Calculations on TiF [R-3m] (at 3 GPa) with PBEsol+DMFT yield a highest long-lived on-site d-electron moment in the paramagnetic (PM) phase of 0.067 Bohr magnetons, a max. d-shell μ_inst of 1.550 Bohr magnetons and a m*/m_band of 1.240.